DFT results

r²SCAN-D4//ωB97X-D3(BJ) run on the gas-phase dissociation SnH(CF3) → SnH + CF3 (remark: not checked against measurements) finished: bond dissociation energy at 0 K = 2.16 eV
r²SCAN-D4//ωB97X-D3(BJ) run on gas-phase association complex of WCl₅ and Si(OOH)(OSiH₃)₃ preceding formation of W(OOSi(OSiH₃)₃)Cl₄ with loss of HCl, doublet; second reactant: a molecular model of a hydroperoxide; surface modeled: silica (remark: not checked against measurements; strong spin-orbit coupling is left out) finished: enthalpy at 298 K relative to the separated reactants = -81.7 kJ/mol
r²SCAN+rVV10//rev-vdW-DF2 run on gamma-ZrH (space group P42/mmc) (remark: not checked against measurements) finished: formation energy = -0.51 eV/atom
HSE06 run on oxygen vacancy near the Al₂O₃/GaN(0001) interface, 1.7 Å from the N-face GaN (0001̄) interface (interface 2) into the amorphous Al₂O₃, bonded to 3 Al (remark: one site in one model; a metastable level; a lower structure may be missing; this method missed its lab check; includes rebonding) finished: vertical level above valence band of GaN (charge +2 to +1) = 3.67 eV, relaxation energy after the vertical transition (charge +2 to +1) = 1.01 eV, vertical level above valence band of GaN (charge +1 to +2) = 0.63 eV, relaxation energy after the vertical transition (charge +1 to +2) = 2.03 eV, mass-weighted displacement ΔQ between the charge states (+2/+1) = 7.1 amu^½ Å
r2SCAN run on amorphous indium-gallium oxide (1:5 In:Ga), interstitial H (charge 0; as H on metal; nearest metals Ga at 2.2 Å, Ga at 2.9 Å, In at 3.1 Å, Ga at 3.3 Å and Ga at 3.3 Å) (remark: not checked against measurements; a learned potential made the glass; the structure isn't a minimum in HSE06; this form is never the stable one in HSE06) finished: standard deviation of the whole ESR pattern from In, Ga and H hyperfine splittings = 24.4 mT, standard deviation of the whole ESR pattern from In, Ga and H hyperfine splittings (without the nucleus that adds most) = 5.9 mT, participation ratio of the spin (as a share of a cell of about 180 atoms) = 0.014
r²SCAN-D4//ωB97X-D3(BJ) run on gas-phase CrOF₂ fragmenting into CrF₂ and atomic oxygen (remark: not checked against measurements) finished: bond dissociation energy at 0 K = 5.40 eV
optB88-vdW//rev-vdW-DF2 run on RuCl(CO)* dissociation into RuCl* and CO* on Ru(0001) (remark: this method puts whole depositions too far uphill) finished: reaction energy (each species adsorbed separately) = 0.03 eV
PBE0-D3(BJ)//ωB97X-D3(BJ) run on protonolysis reaction AlH(CH₃)₂(g) + CH₃OH(g) → Al(CH₃O)(CH₃)₂(g) + H₂(g) finished: reaction enthalpy at 298 K = -125.6 kJ/mol
rev-vdW-DF2 run on layer of adsorbed NO on silicon-terminated NiSi₂ (111), periodic surface cell of 1.15 square nanometres (remark: not checked against measurements; the surface itself rearranges) finished: mean adsorption energy per adsorbate (negative if bound) (0.9 per nm²) = -1.63 eV, mean adsorption energy per adsorbate (negative if bound) (10.4 per nm²) = -2.00 eV, mean adsorption energy per adsorbate (negative if bound) (13.0 per nm²) = -1.64 eV
rev-vdW-DF2 run on decomposition of CHNH* into CH* + NH* on the Si-terminated (021) facet of TiSi₂ in the C49 structure (cell axes a < c < b) finished: C-N distance in the transition state (breaking bond) = 2.02 Å, magnitude of the transition state's imaginary frequency (rigid slab) = 355 cm-1, net Bader charge on the adsorbate in the transition state = -2.08 e, zero-point correction to the forward barrier = -0.11 eV
r²SCAN+rVV10 run on (3-aminopropyl)triethoxysilane adsorbed on bare W(110), coverage 0.67 per nm², intact finished: deformation energy of the surface = 0.33 eV, deformation energy of the adsorbate = 0.93 eV, interaction energy of the deformed adsorbate and surface = -4.19 eV, nonlocal dispersion term of the adsorption energy = -1.19 eV
PBE0-D3(BJ)//ωB97X-D3(BJ) run on gas-phase ion-pair formation e⁻ + Hthd → (CH3)3CCCHC(O)C(CH3)3⁺ + OH⁻ + e⁻, parent molecule: 2,2,6,6-tetramethyl-3,5-heptanedione (enol) (remark: not checked against measurements) finished: thermochemical threshold energy at 0 K = 10.43 eV